Relaxed structures from a DFT study of interstitial Pt in InAl3P4 (P-43m)

They can include metastable forms and reference structures, such as a clean host or a free molecule. Learned potentials proposed many of the starting structures, and made any amorphous part.

A periodic cell (Al18In6P24Pt, charge +4), relaxed in HSE06 with forces of up to 0.16 eV/Å left:
49
Lattice="-5.5794 -5.5794 5.5794 -5.5794 5.5794 5.5794 -5.5794 0 -11.1589" pbc="T T T"
P -7.013 -1.431 -9.643
P -7.047 1.47 -6.993
Al -8.557 -2.635 -5.729
In -5.58 0.022 -5.56
Al -8.416 2.828 -5.595
P -9.618 -4.118 -4.102
P -7.059 -1.562 -4.107
P -12.599 -1.436 -4.102
P -9.712 1.471 -4.117
Al -11.185 -2.785 -2.771
Al -8.381 0.025 -2.8
Al -2.749 0.059 -2.775
Al -11.174 2.772 -2.77
Al -5.407 -2.637 -2.63
P -7.007 -4.109 -1.531
P -9.615 -1.534 -1.542
P -7.049 1.478 -1.481
P -9.801 4.05 -1.361
P -4.031 -1.333 -1.349
P -12.701 1.478 -1.346
In -11.024 -0.138 -0.163
Al -8.376 -2.792 0.016
In -5.596 0.06 0.03
Al -8.38 2.778 0.001
P -7.069 -1.427 1.424
P -7.085 4.138 1.441
P -9.718 -4.113 1.47
P -12.64 -1.326 1.482
Pt -12.628 1.459 1.464
P -9.823 1.475 1.49
P -4.13 1.492 1.465
Al -11.129 -2.751 2.828
Al -5.626 -2.772 2.761
Al -8.411 -0.042 2.816
Al -2.798 0.052 2.783
Al -5.62 2.786 2.765
Al -14.078 -0.141 2.949
P -4.245 -1.331 4.043
P -7.103 1.484 4.085
P -4.156 4.093 4.104
P -6.991 -4.093 4.167
P -9.68 -1.481 4.153
In -5.573 5.518 5.545
Al -8.348 -2.794 5.615
In -11.092 -0.063 5.612
In -5.652 0.071 5.582
Al -8.332 2.806 5.617
P -9.701 1.487 7.052
Al -8.424 -0.051 8.382

A periodic cell (Al18In6P24Pt, charge +3, net moment 1 μB), relaxed in HSE06 with forces of up to 0.13 eV/Å left:
49
Lattice="-5.5794 -5.5794 5.5794 -5.5794 5.5794 5.5794 -5.5794 0 -11.1589" pbc="T T T"
P -7.047 -1.461 -9.624
P -7.089 1.463 -6.962
Al -8.618 -2.661 -5.667
In -5.593 0.005 -5.565
Al -8.431 2.839 -5.558
P -9.781 -4.119 -4.093
P -7.057 -1.563 -4.114
P -12.647 -1.415 -4.082
P -9.722 1.476 -4.074
Al -11.26 -2.782 -2.753
Al -8.372 0.006 -2.791
Al -2.76 0.053 -2.803
Al -14.012 -0.024 -2.722
Al -11.195 2.77 -2.716
P -7.004 -4.114 -1.575
P -9.659 -1.527 -1.544
P -7.004 1.471 -1.514
P -4.038 -1.371 -1.395
P -9.769 4.051 -1.355
P -12.703 1.474 -1.27
In -10.944 -0.083 -0.068
Al -8.364 -2.794 -0.035
In -5.573 0.04 0.001
Al -8.286 2.795 -0.018
P -9.71 -4.106 1.432
P -7.037 -1.458 1.397
Pt -12.685 1.464 1.439
P -7.027 4.172 1.428
P -12.648 -1.312 1.473
P -9.62 1.47 1.46
P -4.13 1.483 1.459
Al -5.625 -2.789 2.764
Al -11.118 -2.733 2.786
Al -8.317 -0.035 2.802
Al -2.815 0.042 2.799
Al -5.603 2.795 2.77
Al -14.13 -0.096 2.901
Al -10.946 2.866 2.856
P -7.03 -4.098 4.149
P -9.656 -1.459 4.113
P -4.26 -1.345 4.067
P -7.059 1.486 4.116
P -4.178 4.108 4.14
Al -8.364 -2.78 5.607
In -11.073 -0.029 5.566
In -5.643 0.066 5.624
Al -8.346 2.796 5.616
In -5.641 5.524 5.568
P -9.698 1.477 7.06

A periodic cell (Al18In6P24Pt, charge +2, net moment 2 μB), relaxed in HSE06:
49
Lattice="-5.5794 -5.5794 5.5794 -5.5794 5.5794 5.5794 -5.5794 0 -11.1589" pbc="T T T"
P -7.09 1.452 -7.016
Al -8.368 -2.775 -5.734
In -5.492 0.081 -5.677
Al -8.401 2.776 -5.561
P -9.897 -4.114 -4.127
P -7.029 -1.294 -4.109
P -9.738 1.471 -4.118
Pt -7.929 -3.271 -3.25
Al -2.783 0.02 -2.77
Al -11.183 2.797 -2.813
Al -5.599 2.776 -2.763
Al -11.27 -2.727 -2.738
Al -8.426 0.086 -2.731
P -12.61 1.441 -1.489
P -9.733 -1.439 -1.432
P -4.112 -1.416 -1.413
P -7.04 1.473 -1.42
P -9.713 4.083 -1.443
P -7.025 -4.102 -1.278
In -11.182 0.036 0.029
In -5.6 0.011 0.023
Al -8.343 2.798 0.029
Al -8.424 -2.727 0.098
P -12.593 -1.496 1.432
P -9.725 -4.129 1.5
P -7.042 -1.427 1.488
P -1.48 -1.438 1.476
P -9.67 1.447 1.454
P -4.141 1.464 1.457
P -7.049 4.14 1.482
Al -5.604 -2.779 2.795
Al -13.935 -0.157 2.775
Al -8.349 0.023 2.821
Al -2.82 0.02 2.781
Al -11.006 2.806 2.794
Al -5.589 2.78 2.792
P -7.041 -4.101 4.136
P -9.678 -1.48 4.092
P -4.169 -1.417 4.118
P -7.039 1.478 4.144
In -5.643 5.461 5.464
Al -8.383 -2.794 5.595
In -11.05 -0.116 5.643
In -5.61 0.015 5.601
Al -8.369 2.793 5.596
P -7.078 -1.432 7.031
P -9.729 1.488 7.038
Al -8.396 0.022 8.346
P -9.672 -1.478 9.672

A periodic cell (Al18In6P24Pt, charge +2), relaxed in DD-RSH-CAM with forces of up to 0.10 eV/Å left:
49
Lattice="-5.5794 -5.5794 5.5794 -5.5794 5.5794 5.5794 -5.5794 0 -11.1589" pbc="T T T"
P -7.04 -1.466 -9.639
P -7.103 1.415 -6.951
Al -8.198 -2.649 -5.766
In -5.51 0.018 -5.607
In -11.163 0.007 -5.536
Al -8.387 2.774 -5.513
P -10.202 -4.103 -4.103
P -9.687 1.433 -4.09
P -6.978 -1.441 -3.986
Pt -8.258 -3.479 -3.44
Al -2.739 0.012 -2.768
Al -5.546 2.736 -2.754
Al -11.121 2.772 -2.804
Al -8.381 0.032 -2.705
Al -11.359 -2.661 -2.63
P -15.219 -1.48 -1.464
P -12.566 1.444 -1.489
P -6.976 -3.998 -1.408
P -9.734 -1.432 -1.396
P -4.024 -1.395 -1.379
P -7.015 1.454 -1.411
P -9.688 4.065 -1.407
In -5.568 -0.004 0.035
Al -8.397 -2.747 0.072
In -11.165 0.051 0.078
Al -8.323 2.765 0.057
P -9.678 -4.159 1.497
P -12.546 -1.525 1.472
P -7.036 -1.437 1.489
P -9.659 1.461 1.504
P -4.118 1.467 1.469
P -7.015 4.132 1.477
Al -5.587 -2.772 2.793
Al -8.328 0.018 2.828
Al -2.813 0.019 2.79
Al -5.555 2.784 2.804
Al -10.966 2.842 2.871
Al -13.751 -0.213 2.954
P -7.038 -4.077 4.131
P -9.665 -1.477 4.097
P -4.147 -1.426 4.129
P -7.004 1.469 4.153
In -5.692 5.42 5.436
Al -8.381 -2.783 5.608
In -11.082 -0.081 5.6
Al -8.327 2.786 5.609
P -9.731 1.504 7.022
P -7.103 -1.403 7.056
Al -8.414 0.058 8.36

A periodic cell (Al18In6P24Pt, charge +1, net moment 1 μB), relaxed in DD-RSH-CAM:
49
Lattice="-5.5794 -5.5794 5.5794 -5.5794 5.5794 5.5794 -5.5794 0 -11.1589" pbc="T T T"
P -7.054 -1.468 -9.655
P -7.088 1.447 -6.983
Al -8.268 -2.688 -5.712
In -5.508 0.051 -5.622
In -11.164 0.004 -5.533
Al -8.384 2.774 -5.526
P -10.071 -4.121 -4.151
P -6.956 -1.362 -4.055
P -9.696 1.445 -4.089
Pt -8.104 -3.443 -3.392
Al -2.767 0.014 -2.768
Al -5.559 2.749 -2.758
Al -11.143 2.782 -2.799
Al -11.29 -2.717 -2.706
Al -8.367 0.034 -2.728
P -15.236 -1.488 -1.465
P -12.579 1.452 -1.472
P -9.717 -1.444 -1.422
P -4.064 -1.417 -1.397
P -7.024 1.465 -1.407
P -9.696 4.075 -1.415
P -6.947 -4.066 -1.325
In -5.573 -0.003 0.032
Al -8.374 -2.75 0.065
In -11.162 0.032 0.06
Al -8.342 2.775 0.058
P -9.678 -4.13 1.489
P -12.568 -1.515 1.474
P -7.036 -1.431 1.5
P -9.681 1.464 1.504
P -4.123 1.468 1.471
P -7.027 4.124 1.494
Al -5.592 -2.778 2.808
Al -8.345 0.021 2.83
Al -2.806 0.02 2.795
Al -5.572 2.775 2.813
Al -13.813 -0.168 2.921
Al -11.05 2.83 2.855
P -7.043 -4.101 4.133
P -9.666 -1.483 4.111
P -4.146 -1.423 4.129
P -7.024 1.465 4.166
In -5.667 5.441 5.469
Al -8.367 -2.79 5.608
In -11.076 -0.089 5.628
Al -8.36 2.784 5.618
P -7.091 -1.412 7.061
P -9.726 1.482 7.055
Al -8.396 0.043 8.38

A periodic cell (Al18In6P24Pt), relaxed in DD-RSH-CAM:
49
Lattice="-5.5794 -5.5794 5.5794 -5.5794 5.5794 5.5794 -5.5794 0 -11.1589" pbc="T T T"
Al -8.363 -0.075 -8.305
P -9.706 -1.516 -7.007
P -7.045 1.419 -7.027
Al -8.367 -2.826 -5.567
In -5.571 -0.024 -5.579
Al -8.379 2.754 -5.588
In -11.122 5.541 -5.547
P -9.737 1.416 -4.162
P -9.703 -4.132 -4.106
P -12.622 -1.487 -4.113
P -7.052 -1.472 -4.133
P -12.611 4.107 -4.106
Al -11.188 -2.822 -2.785
Al -5.61 -2.779 -2.788
Al -8.432 -0.053 -2.823
Al -13.913 -0.012 -2.781
Al -2.793 -0.048 -2.813
Al -5.658 2.707 -2.786
Al -11.157 2.751 -2.803
P -7.066 -4.143 -1.508
P -15.251 -1.453 -1.462
P -9.732 -1.501 -1.478
P -4.13 -1.467 -1.474
P -7.128 1.387 -1.489
P -9.717 4.111 -1.491
P -12.6 1.441 -1.442
In -5.495 0.112 -0.069
Al -8.379 -2.813 -0.047
In -11.162 -0.052 -0.005
Al -8.373 2.806 -0.048
P -6.906 -1.492 1.257
P -12.628 -1.497 1.445
P -9.756 1.512 1.391
P -7.037 4.123 1.419
P -9.698 -4.136 1.455
P -4.111 1.384 1.574
Al -8.235 0.251 2.616
Al -5.55 -2.822 2.78
Al -13.955 -0.037 2.762
Al -5.554 2.846 2.774
Pt -7.997 -1.962 3.282
P -7.038 -4.218 4.132
P -6.997 1.556 4.126
P -9.998 -1.722 4.399
In -5.634 -0.044 5.53
In -11.18 0.092 5.598
Al -8.374 2.821 5.584
Al -8.396 -2.886 5.688
P -9.652 1.446 7.043

A periodic cell (Al18In6P24Pt, charge -1, net moment 1 μB), relaxed in DD-RSH-CAM:
49
Lattice="-5.5794 -5.5794 5.5794 -5.5794 5.5794 5.5794 -5.5794 0 -11.1589" pbc="T T T"
Al -8.347 -0.016 -8.345
P -9.605 -1.505 -7.035
P -7.037 1.44 -7.019
P -9.68 4.105 -7.044
Al -8.331 -2.81 -5.552
In -5.574 -0.017 -5.578
Al -8.423 2.722 -5.575
In -11.132 5.521 -5.558
P -9.823 1.341 -4.238
P -9.71 -4.127 -4.123
P -7.044 -1.45 -4.109
P -12.609 4.114 -4.088
P -12.63 -1.496 -4.017
Al -11.151 -2.816 -2.752
Al -5.622 -2.805 -2.79
Al -2.796 -0.06 -2.797
Al -13.929 -0.008 -2.754
Al -8.443 0.004 -2.844
Al -11.145 2.726 -2.83
Al -5.63 2.759 -2.816
P -7.076 -4.154 -1.49
P -9.698 -1.478 -1.466
P -4.16 -1.479 -1.481
P -7.093 1.427 -1.509
P -9.728 4.106 -1.495
P -12.602 1.451 -1.446
In -5.575 0.037 -0.059
Al -8.394 2.772 -0.057
Al -8.376 -2.816 -0.025
In -11.179 -0.051 -0.018
P -6.997 -1.474 1.319
P -12.657 -1.499 1.42
P -9.764 1.477 1.403
P -7.077 4.099 1.403
P -9.696 -4.141 1.461
P -4.171 1.412 1.514
Al -5.458 -2.827 2.751
Al -13.965 -0.03 2.755
Al -8.407 0.132 2.762
Al -5.598 2.853 2.778
Pt -7.509 -1.892 3.665
P -7.025 -4.266 4.124
P -9.858 -1.475 4.135
P -7.06 1.576 4.102
In -5.775 -0.193 5.39
In -11.2 0.03 5.597
Al -8.365 2.857 5.577
Al -8.419 -2.82 5.706
P -9.635 1.417 6.995

A periodic cell (Al18In6P24Pt, charge -2), relaxed in DD-RSH-CAM with forces of up to 0.11 eV/Å left:
49
Lattice="-5.5794 -5.5794 5.5794 -5.5794 5.5794 5.5794 -5.5794 0 -11.1589" pbc="T T T"
P -7.051 -1.484 -9.649
Al -8.352 -0.062 -8.294
P -7.029 1.427 -7.012
Al -8.378 -2.825 -5.576
In -5.589 -0.07 -5.579
Al -8.383 2.763 -5.594
In -11.168 5.502 -5.564
P -9.753 1.421 -4.17
P -9.714 -4.161 -4.138
P -12.582 -1.511 -4.135
P -7.086 -1.485 -4.118
P -4.149 1.375 -4.109
Al -11.158 -2.827 -2.786
Al -13.856 -0.059 -2.776
Al -8.456 -0.054 -2.833
Al -5.614 2.705 -2.78
Al -11.154 2.762 -2.788
Al -5.598 -2.718 -2.714
Al -2.852 -0.101 -2.745
P -7.147 1.417 -1.57
P -15.246 -1.455 -1.467
P -9.696 4.108 -1.494
P -9.708 -1.522 -1.44
P -12.582 1.428 -1.431
P -4.29 -1.32 -1.315
Al -8.387 -2.988 -0.074
In -11.113 -0.024 0.04
Al -8.36 2.76 -0.022
In -5.907 0.321 0.318
P -6.735 -1.932 1.13
P -12.6 -1.521 1.42
P -9.797 1.592 1.438
P -7.051 4.116 1.451
P -4.024 1.419 1.568
Al -7.87 0.559 2.322
Al -13.951 -0.076 2.708
Al -5.55 -2.953 2.809
Al -5.563 2.784 2.771
Pt -8.012 -1.699 3.04
P -12.628 1.357 4.008
P -7.076 -4.222 4.147
P -4.146 -1.527 4.13
P -7.024 1.656 4.228
P -9.927 -1.665 4.336
In -5.654 -0.022 5.496
Al -8.393 -2.853 5.612
In -11.18 0.074 5.627
Al -8.473 2.886 5.604
P -9.59 1.378 7.073

A periodic cell (Al18In6P24Pt, charge +4), relaxed in DD-RSH-CAM with forces of up to 0.16 eV/Å left:
49
Lattice="-5.5794 -5.5794 5.5794 -5.5794 5.5794 5.5794 -5.5794 0 -11.1589" pbc="T T T"
P -7.016 -1.434 -9.64
P -7.051 1.472 -6.995
Al -8.558 -2.636 -5.729
In -5.58 0.022 -5.56
Al -8.415 2.829 -5.595
P -9.619 -4.114 -4.099
P -7.061 -1.562 -4.105
P -12.601 -1.44 -4.102
P -9.709 1.473 -4.116
Al -11.184 -2.784 -2.769
Al -8.381 0.023 -2.799
Al -2.749 0.058 -2.775
Al -11.173 2.77 -2.77
Al -5.406 -2.637 -2.63
P -7.009 -4.106 -1.53
P -9.613 -1.535 -1.544
P -7.049 1.481 -1.485
P -12.706 1.482 -1.353
P -9.799 4.047 -1.363
P -4.027 -1.335 -1.35
In -11.027 -0.134 -0.161
Al -8.377 -2.791 0.015
In -5.596 0.06 0.028
Al -8.381 2.776 -0.001
P -7.069 -1.43 1.426
P -7.088 4.135 1.444
P -9.714 -4.112 1.472
P -12.643 -1.33 1.485
Pt -12.633 1.464 1.469
P -9.817 1.478 1.494
P -4.127 1.494 1.467
Al -11.127 -2.75 2.825
Al -5.626 -2.772 2.761
Al -8.412 -0.045 2.814
Al -2.798 0.051 2.784
Al -5.62 2.786 2.765
Al -14.078 -0.141 2.949
P -4.245 -1.333 4.041
P -7.108 1.486 4.081
P -4.153 4.09 4.101
P -6.993 -4.091 4.165
P -9.677 -1.484 4.151
In -5.572 5.517 5.545
Al -8.348 -2.794 5.614
In -11.091 -0.063 5.612
In -5.652 0.071 5.582
Al -8.331 2.807 5.617
P -9.698 1.49 7.055
Al -8.422 -0.053 8.382

A periodic cell (Al18In6P24Pt, charge +3, net moment 1 μB), relaxed in DD-RSH-CAM with forces of up to 0.13 eV/Å left:
49
Lattice="-5.5794 -5.5794 5.5794 -5.5794 5.5794 5.5794 -5.5794 0 -11.1589" pbc="T T T"
P -7.049 -1.464 -9.62
P -7.092 1.465 -6.965
Al -8.617 -2.66 -5.666
In -5.593 0.006 -5.566
Al -8.43 2.839 -5.558
P -9.78 -4.117 -4.09
P -7.058 -1.562 -4.112
P -12.649 -1.418 -4.081
P -9.719 1.478 -4.072
Al -11.26 -2.782 -2.752
Al -8.372 0.006 -2.791
Al -2.76 0.053 -2.803
Al -14.011 -0.026 -2.722
Al -11.194 2.769 -2.715
P -7.005 -4.111 -1.576
P -9.656 -1.53 -1.548
P -7.006 1.474 -1.516
P -4.033 -1.371 -1.395
P -9.768 4.049 -1.357
P -12.708 1.477 -1.274
In -10.948 -0.085 -0.07
Al -8.364 -2.793 -0.037
In -5.573 0.04 0.001
Al -8.288 2.794 -0.019
P -9.706 -4.105 1.434
P -7.039 -1.46 1.399
Pt -12.685 1.468 1.443
P -7.031 4.169 1.43
P -12.65 -1.317 1.475
P -9.62 1.473 1.462
P -4.128 1.485 1.461
Al -5.625 -2.788 2.764
Al -11.117 -2.734 2.785
Al -8.32 -0.035 2.801
Al -2.816 0.041 2.8
Al -5.603 2.796 2.77
Al -14.128 -0.097 2.901
Al -10.945 2.87 2.857
P -7.032 -4.096 4.147
P -9.654 -1.462 4.11
P -4.259 -1.347 4.064
P -7.062 1.488 4.112
P -4.175 4.104 4.137
Al -8.364 -2.78 5.606
In -11.073 -0.029 5.567
In -5.643 0.066 5.624
Al -8.344 2.796 5.617
In -5.641 5.523 5.569
P -9.695 1.48 7.064

A periodic cell (Al18In6P24Pt, charge +2, net moment 2 μB), relaxed in DD-RSH-CAM:
49
Lattice="-5.5794 -5.5794 5.5794 -5.5794 5.5794 5.5794 -5.5794 0 -11.1589" pbc="T T T"
P -7.093 1.457 -7.018
Al -8.373 -2.771 -5.735
In -5.492 0.084 -5.677
Al -8.4 2.778 -5.56
P -9.894 -4.116 -4.129
P -7.028 -1.297 -4.111
P -9.735 1.473 -4.115
Pt -7.924 -3.276 -3.255
Al -2.782 0.022 -2.771
Al -11.184 2.796 -2.812
Al -5.601 2.777 -2.763
Al -11.267 -2.73 -2.74
Al -8.423 0.083 -2.733
P -12.614 1.444 -1.488
P -9.73 -1.442 -1.435
P -4.106 -1.416 -1.413
P -7.043 1.475 -1.422
P -9.714 4.077 -1.442
P -7.023 -4.105 -1.281
In -11.181 0.035 0.027
In -5.601 0.01 0.023
Al -8.344 2.797 0.031
Al -8.421 -2.73 0.094
P -12.597 -1.494 1.436
P -9.723 -4.124 1.502
P -7.046 -1.428 1.49
P -1.483 -1.44 1.479
P -9.671 1.45 1.457
P -4.14 1.466 1.458
P -7.052 4.137 1.486
Al -5.605 -2.779 2.794
Al -13.939 -0.158 2.78
Al -8.35 0.023 2.821
Al -2.82 0.021 2.781
Al -11.005 2.81 2.798
Al -5.588 2.78 2.793
P -7.043 -4.097 4.135
P -9.675 -1.482 4.089
P -4.169 -1.416 4.112
P -7.041 1.48 4.142
In -5.644 5.46 5.464
Al -8.384 -2.793 5.595
In -11.05 -0.116 5.644
In -5.61 0.015 5.602
Al -8.368 2.792 5.597
P -7.08 -1.434 7.034
P -9.727 1.491 7.041
Al -8.396 0.022 8.347
P -9.668 -1.48 9.67

A periodic cell (Al18In6P24Pt), relaxed in HSE06:
49
Lattice="-5.5794 -5.5794 5.5794 -5.5794 5.5794 5.5794 -5.5794 0 -11.1589" pbc="T T T"
P -7.027 1.481 -7.065
P -9.682 4.103 -7.044
Al -8.407 -2.679 -5.687
In -5.557 0.047 -5.625
Al -8.368 2.758 -5.585
P -9.984 -3.871 -4.407
P -7.045 -1.355 -4.131
P -9.723 1.464 -4.132
Pt -8.008 -3.599 -3.255
Al -5.553 -2.754 -2.777
Al -11.221 -2.69 -2.816
Al -8.389 0.046 -2.768
Al -2.775 0.018 -2.783
Al -5.553 2.731 -2.779
Al -11.184 2.772 -2.802
P -12.633 1.48 -1.453
P -9.723 -1.421 -1.437
P -4.11 -1.423 -1.448
P -7.033 1.462 -1.424
P -9.74 4.059 -1.406
P -6.898 -4.077 -1.246
Al -8.378 -2.749 0.044
In -11.2 0.044 0.042
In -5.58 -0.001 0.01
Al -8.366 2.765 0.042
P -12.559 -1.554 1.443
P -4.133 1.496 1.423
P -9.688 -4.141 1.455
P -1.472 -1.457 1.465
P -7.051 -1.413 1.483
P -9.706 1.463 1.487
P -7.038 4.118 1.475
Al -2.786 0.066 2.734
Al -5.602 -2.758 2.801
Al -8.363 0.036 2.814
Al -5.582 2.786 2.798
Al -13.806 -0.251 2.946
P -4.135 -1.348 4.036
P -7.028 -4.126 4.129
P -9.681 -1.473 4.096
P -7.04 1.481 4.151
In -5.6 5.491 5.54
Al -8.354 -2.775 5.569
In -11.066 -0.101 5.639
In -5.591 0 5.579
Al -8.388 2.803 5.592
P -7.108 -1.375 7.035
P -9.735 1.485 7.053
Al -8.406 0.055 8.385

A periodic cell (Al18In6P24Pt), relaxed in DD-RSH-CAM:
49
Lattice="-5.5794 -5.5794 5.5794 -5.5794 5.5794 5.5794 -5.5794 0 -11.1589" pbc="T T T"
P -7.03 1.484 -7.069
P -9.68 4.101 -7.047
Al -8.409 -2.678 -5.685
In -5.557 0.05 -5.626
Al -8.369 2.758 -5.585
P -9.982 -3.875 -4.402
P -7.044 -1.356 -4.131
P -9.721 1.466 -4.129
Pt -8.003 -3.607 -3.259
Al -5.553 -2.753 -2.775
Al -11.221 -2.691 -2.817
Al -8.388 0.045 -2.768
Al -2.776 0.019 -2.784
Al -5.553 2.731 -2.779
Al -11.184 2.773 -2.801
P -12.636 1.483 -1.454
P -9.72 -1.425 -1.44
P -4.106 -1.424 -1.45
P -7.036 1.464 -1.427
P -9.738 4.058 -1.408
P -6.899 -4.079 -1.249
Al -8.376 -2.75 0.043
In -11.198 0.043 0.041
In -5.58 -0.001 0.01
Al -8.366 2.765 0.042
P -12.562 -1.557 1.444
P -4.131 1.499 1.425
P -9.685 -4.137 1.456
P -1.475 -1.459 1.468
P -7.053 -1.415 1.485
P -9.704 1.466 1.49
P -7.041 4.116 1.477
Al -2.786 0.067 2.734
Al -5.603 -2.757 2.801
Al -8.363 0.037 2.814
Al -5.583 2.786 2.797
Al -13.809 -0.25 2.943
P -4.133 -1.35 4.034
P -7.031 -4.123 4.126
P -9.679 -1.475 4.094
P -7.043 1.483 4.149
In -5.602 5.49 5.538
Al -8.355 -2.775 5.569
In -11.065 -0.101 5.642
In -5.591 0 5.579
Al -8.388 2.803 5.592
P -7.111 -1.378 7.037
P -9.732 1.488 7.057
Al -8.405 0.056 8.386

A periodic cell (Al18In6P24Pt, charge +1, atomic moments summing to 0.6 μB), relaxed in r2SCAN:
49
Lattice="-5.5794 -5.5794 5.5794 -5.5794 5.5794 5.5794 -5.5794 0 -11.1589" pbc="T T T"
Al -8.354 -0.011 -8.374
P -7.036 1.441 -7.051
P -9.668 -1.462 -7.04
Al -8.339 -2.796 -5.591
In -5.576 -0.019 -5.609
Al -8.399 2.766 -5.629
P -9.711 1.434 -4.161
P -9.679 -4.107 -4.124
P -7.026 -1.458 -4.143
P -12.549 -1.446 -4.085
Al -5.732 2.711 -2.881
Al -11.137 -2.81 -2.768
Al -5.595 -2.791 -2.803
Al -13.902 0.005 -2.789
Al -8.402 -0.039 -2.831
Al -2.813 -0.037 -2.829
Al -11.153 2.775 -2.828
P -7.05 -4.135 -1.491
P -9.707 -1.464 -1.462
P -4.129 -1.472 -1.48
P -7.105 1.398 -1.474
P -12.588 1.459 -1.462
P -9.711 4.119 -1.502
Al -8.387 -2.814 -0.052
In -5.516 0.067 -0.078
Al -8.389 2.797 -0.054
In -16.654 -0.027 0.041
In -11.161 -0.023 -0.013
P -6.946 -1.512 1.34
P -9.718 -4.132 1.435
P -12.671 -1.464 1.385
P -1.449 -1.44 1.433
P -9.723 1.478 1.415
P -7.063 4.108 1.424
P -4.127 1.447 1.464
Al -8.229 0.185 2.655
Al -5.46 -2.804 2.754
Al -13.95 -0.018 2.762
Al -5.561 2.847 2.756
Pt -8.101 -2.112 3.417
P -6.958 -4.211 4.049
P -6.978 1.525 4.104
P -10.095 -1.491 4.161
In -5.587 -0.021 5.528
Al -8.341 2.82 5.544
Al -8.234 -2.877 5.729
In -11.241 0.123 5.684
P -9.616 1.45 7.002
P -9.685 -1.434 9.66
